DFT results

strontium and germanium co-doped AlN, rocksalt phase, at 8.33% and 8.33% of the cation sites, respectively, relaxed lattice parameters and positions (zero stress), one Al40Sr4Ge4N48 SQS, no configurational averaging by LDA (remark: the same calculation in HSE06 missed its lab check) => calculated band gap (counting any defect levels) 2.61 eV
4H-SiC (P63mc), Be on Si's site next to Cl on C's site, on the hexagonal site of C and the quasi-cubic site of Si, net spin 1 μB at charge 0 and 0 μB at charge -1 by r2SCAN (remark: depends on the cell's size; such barriers missed their lab check, and real ones can be far lower) => classical thermal barrier for electron capture from the 1D configuration-coordinate model, starting charge state 0 0.03 eV, Eb (Marcus), electron capture, q = 0 0.04 eV, Marcus barrier for hole capture in charge state -1 2.29 eV
the reaction HCOOH* → COOH* + H* on Rh(211) precovered with 5.6 Cl per nm², 1.07 nm² cell by harmonic transition-state theory on optB88-vdW//rev-vdW-DF2 (remark: the same calculation in rev-vdW-DF2 missed its lab check on clean surfaces' barriers; the barrier may be too high, as the path starts above the reactants' lowest state; any barrier to entering the layer is left out) => log₁₀ of the reaction probability per gas-surface collision at 300 °C, without blocking by the layer -4.6
hydrogenated amorphous silicon carbide (SiC:H) with 42% H (modelled as Si40C44H60), reaction Si-H + CH3OH → Si-OCH3 + H2 of one molecule with one Si-H bond, lowest found in a search over such bonds by PBE0-D3(BJ) on r2SCAN+rVV10 geometries (remark: barely checked against measurements; the glass is a bond-switching model; probably about 0.2 eV too low, to judge by coupled cluster on molecules) => TS energy (relative to the isolated molecule and bare glass) 1.13 eV
AlAs (F-43m) with S on 6.25% of the As sites (1.4×10²¹ cm⁻³), periodic array of neutral dopants, at the undoped r2SCAN lattice, no spin-orbit coupling by r2SCAN (remark: not checked against measurements) => shift of the valence band maximum on doping, referenced to the host atomic cores -0.106 eV, valence-band-edge spectral weight after doping 93 %, S share of the VB edge 1.6 %, CBM shift upon doping, with host-core alignment -0.070 eV, remaining spectral weight at the bottom of the conduction band 97 %, projection of the CBM state onto S 4.9 %
reaction Mo((CH3)3CN)2(N(CH3)2)2(g) + 12 O2(g) → Mo(s) + 12 CO2(g) + 15 H2(g) + 2 N2(g) by rev-vdW-DF2 (remark: this method missed its lab check, putting depositions too far uphill) => ZPE-uncorrected reaction energy (electronic energies only) -41.56 eV, Gibbs free energy change at 200 °C for gaseous reactants and products each at 1 bar -53.37 eV, Gibbs free energy change at 300 °C for gaseous reactants and products each at 1 bar -55.27 eV, Gibbs free energy change at 400 °C for gaseous reactants and products each at 1 bar -57.21 eV
the aqueous cleavage of the Si-O bond of Si(OH)2-O in the ring Si(OH)2O(SiH2O)4 (a cluster model of SiO2) by OH⁻ with N(CH3)4⁺, 3 further explicit waters, etchant at 1 mol/L, its parts already together, associative path by ωB97M-V/C-PCM//B3LYP-D4 (remark: this method missed its lab check) => ΔG‡ at 25 °C (maximum rise in G from the reactants or any prior minimum) 51.7 kJ/mol, base-10 logarithm of the per-bond Eyring rate in s⁻¹ at 25 °C and a pre-associated etchant concentration of 1 mol L⁻¹ 3.7
θ-Al2O3 (C2/m), N on O's site next to a vacancy of Al, charge +1, spin 1/2, on the Al site with 4 O at a mean 1.77 Å and the O site with 3 Al at a mean 1.83 Å, about C1 symmetry, nucleus: Al with 6 O at 1.83 to 2.07 Å, 3.12 Å from the atom with the most spin by DD-PBE0 on HSE06 geometries => ²⁷Al nuclear quadrupole coupling constant (NQCC) 8.01 MHz, spin-up minus spin-down electron count in the atom's Voronoi cell 0.010 electrons
non-crystalline In-Ga oxide of metal composition In:Ga = 1:5, O atom (bonded to 3 Ga; 2.23 Å from the defect) at interstitial H (charge -1; as a hydroxyl; nearest metals Ga at 2.5 Å, In at 2.7 Å, Ga at 2.7 Å, Ga at 2.9 Å and Ga at 2.9 Å) by HSE06 on r2SCAN geometries (remark: such values missed their lab check; a learned potential made the glass; metals trap two of the electrons, and in HSE06 such forms are almost never as stable as charge +1) => C_Q (e²qQ/h) of ¹⁷O 4.42 MHz
initially adsorbate-free Cu(111) slab with N added at an areal density of 4.6 nm⁻², recoil ejection of CuN from the surface, outward normal recoil on the CuN moiety as a whole, bridging ligands shared with neighbours included, surface coordination 8 Cu-Cu/1 Cu-N/3 N-Cu, Cu 0.27 Å down from the highest atom, 0.66 nm² surface cell, 0 K, 8.228 eV, one trajectory, ejecta defined as the kicked atoms with ligands still bound, less any that have separated by r2SCAN molecular dynamics => sphere-integrated spin magnetization of the escaping fragment at 148.95 fs 0.10 μB, sphere-integrated spin magnetization of the escaping fragment at 174.22 fs 0.36 μB, sphere-integrated spin magnetization of the escaping fragment at 177.02 fs 0.36 μB
initially adsorbate-free β-Si3N4(0001) surface in a rearranged configuration, at an adsorbed HF loading of 1.3/nm², reaction HF(g) → HF(surface, split or whole), 1.50 nm² surface cell by RPA@PBEsol//r2SCAN+rVV10 (remark: not checked against measurements; its edge-sharing tetrahedra may be unusually reactive) => average ΔE of reaction over the coverage range from zero to the present coverage -4.14 eV
reaction Ru(acac)2(CO)2* → Ru(acac)(CO)2* + acac* on Ru(10-15) precovered with 1.2 acac per nm², 1.69 nm² cell, acac: acetylacetonate by harmonic transition-state theory on RPBE//rev-vdW-DF2 (remark: DFT didn't follow the whole path; may be too fast, as any rise to the separated fragments isn't counted; the reactant is unbound in this method, so this means little) => base-10 logarithm of the forward reaction rate constant in s⁻¹ at 200 °C 13.0, base-10 logarithm of the forward reaction rate constant in s⁻¹ at 300 °C 13.1, base-10 logarithm of the forward reaction rate constant in s⁻¹ at 400 °C 13.1
non-crystalline In-Ga oxide of metal composition In:Ga = 2:1, In atom (bonded to 6 O; 3.81 Å from the defect) at an O vacancy holding one H (charge +1; as H on metal; the missing O was bonded to 2 In and 1 Ga; nearest metals Ga at 1.9 Å, In at 2.3 Å, In at 2.6 Å, In at 3.2 Å and In at 3.4 Å) by r2SCAN (remark: not checked against measurements; a learned potential made the glass; without the cell's charged background, about 0.2 eV higher per unit of positive charge; with the core hole its sign may differ) => initial-state chemical shift of the In 1s binding energy from its mean in the defect-free film -0.12 eV, In 1s BE shift (initial state only, same atom, defective minus pristine) 0.03 eV
α-In2Se3-type Al2SeTe2 monolayer ordered Te-Al-Se-Al-Te upward, 6-fold metals, middle anion centred, AbCaB, polar-phase lattice parameters by HSE06 on r2SCAN+rVV10 geometries (remark: not checked against measurements) => total energy referenced to the polar state 640.51 meV per 5-atom cell
breaking of the Si–O bond of SiF2–O by HF accompanied by H3O⁺ in aqueous solution, in the SiF2O(SiH2O) ring representing strained SiO2, associative mechanism, 3 additional explicit waters, preformed etchant complex at 1 mol/L by ωB97M-V/C-PCM//B3LYP-D4 (remark: this method missed its lab check) => Gibbs free energy of association of the separated reactants into the reactant complex at 25 °C 34.5 kJ/mol, G(adduct intermediate) − G(separated reactants) at 25 °C -19.5 kJ/mol, free energy of the product complex with respect to the isolated reactants at 25 °C -100.8 kJ/mol
zirconium monocarbide (Fm-3m, cubic), Zn impurity, Δμi ≤ 0 and vacancy E_f ≥ 0 as the only bounds on the rich limits, no limits from other compounds by r2SCAN (remark: not checked against measurements) => equilibrium activation energy for diffusion by the interstitial mechanism, relative to its most stable site (Zr-rich limit) 4.90 eV, equilibrium activation energy for diffusion by the interstitial mechanism, relative to its most stable site (C-rich limit) 3.76 eV
cleavage of hydrogen from surface-bound CH3CH(CH3)NH2, with CH3CH(CH3)NH and H both staying adsorbed, on NiAl(100) terminated by aluminum by harmonic transition-state theory on rev-vdW-DF2 (remark: this method missed its lab check on barriers) => base-10 logarithm of the forward reaction rate constant in s⁻¹ at 200 °C 6.6, base-10 logarithm of the forward reaction rate constant in s⁻¹ at 300 °C 7.8, base-10 logarithm of the forward reaction rate constant in s⁻¹ at 400 °C 8.6, log10 of the reverse rate constant in s⁻¹ at 300 °C, per site at unit coverages -1.8, log10 of the reactive sticking probability at 300 °C 0.0
amorphous HfO2 on single-layer WSe2, W atom (bonded to 5 Se at 2.49 to 2.54 Å and 1 W at 3.09 Å; 2.5 Å from the defect's centre; 3.1 Å into the monolayer WSe2 from the other interface) at a Se vacancy (charge -1; spin moment 1 μB; 1.6 Å into the monolayer WSe2 from the interface) in a stack by HSE06 on HSE06+D3(BJ) geometries (remark: one small model of the interface) => q_IAO(W) in the ground state 0.25 e
niobium subnitride (P-31m, trigonal), Cd impurity, Δμi ≤ 0 and vacancy E_f ≥ 0 as the only bounds on the rich limits, no limits from other compounds by PBEsol on r2SCAN geometries (remark: not checked against measurements) => equilibrium activation energy for diffusion by the interstitial mechanism, relative to its most stable site (Nb-rich limit) 5.64 eV, equilibrium activation energy for diffusion by the interstitial mechanism, relative to its most stable site (N-rich limit) 7.25 eV
a parallel bilayer of CdI2-type ZnCl2 on GaS with its upper layer shifted 1/6 of the cell's long diagonal from AbbA AbC stacking, sites lettered from the bottom, anions in capitals, strained to a common lattice, AbbA BcA is at 1/3 by r2SCAN+rVV10 (remark: not checked against measurements) => total-energy difference E_tot − E_tot(AbbA BcA) 33.17 meV per unit cell, interlayer distance between facing atomic planes 3.483 angstrom, dipole potential step (upper vacuum relative to lower vacuum) 45.4 mV
tantalum mononitride (P-62m, hexagonal), Ti diffusion via vacancies, Ta-site species + V_Ta pair, chemical-potential range cut off by elemental precipitation or spontaneous vacancies, stability against other compounds not imposed by PBEsol on r2SCAN geometries (remark: the same calculation in r2SCAN missed its lab check; may not be converged with the cell's size; diffusion in real samples may be far faster) => Q with thermal equilibrium vacancies (Ta-rich limit) 7.06 eV, Q with thermal equilibrium vacancies (N-rich limit) 4.37 eV
iodine transfer to the surface (SiI2* → SiI* + I*) on Si-terminated TaSi2(10-12) with an initial Si adatom density of 15.7 nm⁻², surface cell area 1.53 nm² by rev-vdW-DF2 (remark: not checked against measurements; the surface itself rearranges; the layer rearranges into a lower form than its reference; the layer is metastable) => reaction energy for separately adsorbed reactants and products -0.28 eV
amorphous In-Zn oxide (In:Zn = 1:5), O atom (bonded to 4 Zn at 1.95 to 2.07 Å), defect-free, quenched sample 5 by r2SCAN (remark: such values missed their lab check; a learned potential made the glass) => C_Q (e²qQ/h) of ¹⁷O 0.93 MHz, electric field gradient asymmetry parameter 0.57
Fe on Ga's site with added H near the interface of SiO2 on the polar faces of GaN, 3.2 Å inside GaN from interface 1, SiO2/GaN on the (0001) Ga face by HSE06 (remark: one site in one model; its depth differs with its charge; this method missed its lab check) => a_iso (57Fe, atom with the most spin, q = 0) -23.8 MHz